- Nb5WCo4 (P4/mmm): PET-OMat-S (machine-learned potential) (remark: doubtful: it relaxed to a cell whose proportions differ from the given one's by over 8%) c44 55.70 GPa, Poisson's ratio (Hill) 0.366, polycrystalline longitudinal sound velocity 5.055 km s⁻¹, shear sound speed (polycrystalline) 2.327 km s⁻¹, Debye temperature from elastic constants 314.5 K
- VCu3 (Pm-3m): PET-OMat-S (machine-learned potential) ΔHf 0.3 eV atom⁻¹
- CuCoLa2O6 (R-3, rhombohedral): PBEsol+DMFT calculated band-gap energy 0.5 eV
- BiLi3O4 (I-43m, cubic), on the lattice of Li3NbO4: MGGAC threshold energy for strong absorption (10 per micrometer) 3.167 eV, reflectivity at 589 nm 12.31 %, n(589 nm) 2.081, extinction coefficient κ (λ = 589 nm) 0.000, n(193 nm) 1.764, extinction coefficient κ (λ = 193 nm) 0.247
- PbHg2ZnTe4 (R3m): PET-OMAD-S (machine-learned potential) average volume per atom 35 Å³/atom
- C12H12Br2Cl2CuN2 (P-1, triclinic): rVV10 maximum local spin moment 0.477 μB
- ordered BaSn0.75Ge2.25 (Cm, monoclinic), +0.8% uniaxial strain along [001]: r²SCAN maximum distance from Ba to its first-shell neighbors 4.332 angstrom, average lateral strain -0.216 %
- TaFe6Ga (P4/mmm): TM density of states N(E) averaged over approximately EF ± 0.2 eV 0.525 states/eV per atom, spin polarization ratio near the Fermi energy -41.67 %, maximum local spin moment 2.156 μB
- ordered Si0.5Ge2.5N4 (Pm, monoclinic), +3.6% shear strain between [001] and [010]: evGW0@r²SCAN calculated band-gap energy 4.8 eV
- Fe2Co2Al3Si (P4/mmm), P4/mmm order with 8% unlike pairs: r²SCAN (remark: doubtful) density of states N(E) averaged over approximately EF ± 0.4 eV 0.579 states/eV per atom, maximum local spin moment 0.625 μB
- CdSr4S5 (I4/m, tetragonal): GGA-PBEsol average volume per atom 25 Å³/atom
- Sr3GeH2 (Cmcm): r²SCAN calculated band-gap energy 0.6 eV
- Ni3MnFe (Cmcm, orthorhombic), at 2.5 GPa: GGA-PBEsol (remark: doubtful: it relaxed to a cell whose proportions differ from the given one's by over 8%) net spin moment 1.1 μB per atom
- ZrTi2O6 (P-3m1, trigonal): r²SCAN calculated smallest direct gap 2.146 eV
- C9H9NO2 (P-1), +2.4% biaxial strain in the (001) plane: rVV10 electron effective mass 1.48 m0
- La2Pd2Cu (C2/m), on the lattice of La2Au2Cu: r²SCAN mean nearest-neighbor separation 2.812 angstrom, mean first-shell distance at the Pd site 3.121 angstrom
- AlGaIn2N4 (Imm2, orthorhombic): r²SCAN hole effective mass mh* harmonically averaged over directions 0.727 m0
- GePb4C4Sn (I-4, tetragonal): PET-OMat-S (machine-learned potential) lowest optical-branch frequency at the BZ center (negative for an imaginary mode) 64.03 cm-1
- C20H10N4O2 (P-1, triclinic), at 4 GPa: HSE06+D3(BJ) calculated band-gap energy 1.7 eV
- Ga2In3N4As (I-4m2, tetragonal): PET-OMat-S (machine-learned potential) (remark: without LO-TO splitting) highest optical phonon frequency at Γ 537 cm-1
- carbon dioxide phase III: LMBJ electron effective mass 2.60 m0
- RuZn7 (Fm-3m): r²SCAN density of states N(E) averaged over approximately EF ± 0.2 eV 0.464 states/eV per atom
- Ag2PtMn (P4/mmm, tetragonal), at 2.5 GPa: GGA-PBEsol net spin moment 1.2 μB per atom
- HgSn2PbSe4 (Imma, orthorhombic), Imma order with 62% unlike pairs: HSEsol (remark: doubtful: it includes the strain energy of another functional's geometry) energy relative to the P2/m ordering -0.131 meV atom⁻¹
- NiPtAl2 (P4/mmm), on the lattice of RhPtAl2: vdW-DF2 reflectivity at 589 nm 49.39 %, n(589 nm) 2.437, extinction coefficient κ (λ = 589 nm) 2.729, n(193 nm) 1.607, extinction coefficient κ (λ = 193 nm) 2.167
- ordered HgS0.5Se0.5 (P3m1, trigonal): GGA-PBEsol average volume per atom 27 Å³/atom
- CuTaSi (P6_3/mmc, hexagonal): HSE12s density of states N(E) averaged over approximately EF ± 0.2 eV 0.224 states/eV per atom, Hill-averaged shear modulus GH 103.3 GPa, VRH-averaged elastic modulus E 264.7 GPa, c11 344.5 GPa, c12 148.6 GPa, c13 148.8 GPa
- copper germanium sulfide (Cu2GeS3) (Imm2, orthorhombic), +3% biaxial strain in the (100) plane: PET-OMAD-S (machine-learned potential) ΔE vs. the undeformed cell 13.20 meV atom⁻¹, avg. in-plane stress (+ = tension) 3.906 GPa
- silver tricyanomethanide (AgC4N3) (Ima2, orthorhombic), +0.8% biaxial strain in the (010) plane: HSE06+D3(BJ) calculated smallest direct gap 4.788 eV
- MgLi2Cl4 (Cmmm, orthorhombic): rSCAN (remark: doubtful) hole effective mass mh* harmonically averaged over directions 1.683 m0
- Ga3Co2Mg2 (C2/m, monoclinic), +1% biaxial strain in the (001) plane: GGA-PBEsol density of states N(E) averaged over approximately EF ± 0.2 eV 0.590 states/eV per atom, ΔE vs. the undeformed cell 1.049 meV atom⁻¹, avg. in-plane stress (+ = tension) 1.153 GPa
- Pd4Mo (I4/m, tetragonal), +3% biaxial strain in the (001) plane: TPSS calculated band-gap energy 0.0 eV